Simulation summary

Q: What does r2SCAN give for the tungsten molybdenum silicide WMo<sub>2</sub>Si<sub>6</sub> (C222, orthorhombic)?
A: The states at Fermi level with spin-orbit coupling is 0.007 per eV per atom.